First-principles data

- the reaction HCOOH* → HCOO* + H* on Ir(111) precovered with 1.9 hfac per nm², 1.61 nm² cell, hfac: hexafluoroacetylacetonate: optB88-vdW//rev-vdW-DF2 (remark: the same calculation in rev-vdW-DF2 missed its lab check on clean surfaces' barriers; the clean surface's cell may differ in width) TS energy shift, covered minus clean surface, gas-referenced 0.00 eV
- HCOOH(ads) → HCO(ads) + OH(ads) on Mo(321) at an acac precoverage of 1.8 nm⁻², 1.67 nm² cell, acac: acetylacetonate: rev-vdW-DF2 (remark: this method missed its lab check on clean surfaces' barriers; the layer has a lower arrangement that the search missed; the clean surface's cell may differ in width) TS energy shift, covered minus clean surface, gas-referenced 0.03 eV